Calculated properties

| Formula | Space group | System | Theory | Remark | Result |
|---|---|---|---|---|---|
| UAuSb₂ | P4/nmm | - | r2SCAN+rVV10 | - | volume per atom 24.2 Å³ per atom |
| Ti₃O | P3̄1c | - | r2SCAN+rVV10 | - | calculated density 4.94 g/cm^3; energy above the lowest-energy combination of other phases 7 meV/atom; E_coh 5.96 eV/atom; total DOS at the Fermi energy 0.52 per eV per atom |
| MgCo₁₆Ru₄₇ | Cm | - | r2SCAN meta-GGA | - | heat of formation 0.13 eV/atom |
| TiTc₂Sb | Fm3̄m | (110) surface | r2SCAN+rVV10 | - | surface energy γ 2.42 J m-2 |
| Sr₂CuO₂Cl | R3̄m | - | r2SCAN meta-GGA | - | calculated density 3.99 g/cm^3; energy above the lowest-energy combination of other phases 0 meV/atom; E_coh 4.78 eV/atom |
| Sr2ZnWO6 | P21/c | - | HSE06 hybrid DFT | - | calculated energy band gap 4.59 eV |
| Sr4Mg4Co3Sn(PO4)8 | P1 | - | r2SCAN+U | the magnetic order is undecided | maximum atomic magnetic moment μ_max 2.61 Bohr magnetons; μ_0M 0.06 T; lowest energy among non-FM spin configurations, referenced to FM -1 meV per magnetic atom |
| Mg3FeO4 | C2/m | - | r2SCAN+U+rVV10 | - | G 77 GPa; Young's modulus of elasticity 199 GPa |